* polar orthorhombic HfO2 in Pca2_1, pair made of a Sc dopant on a Hf site and the H interstitial, charge -1, spin 1/2, about C1 symmetry, nucleus: Hf with 7 O at 2.03 to 2.27 Å, 4.71 Å from the atom with the most spin: r²SCAN on HSE06 geometries (remark: hardly checked against measurements for such a metal; this charge is never the stable one; the electron may be partly the host's own; the orbital term is left out, and may be large; the isotropic part lacks core polarization) isotropic ¹⁷⁷Hf hyperfine coupling a 19.9 MHz, axial ¹⁷⁷Hf hyperfine coupling b (A∥ = a + 2b) 0.56 MHz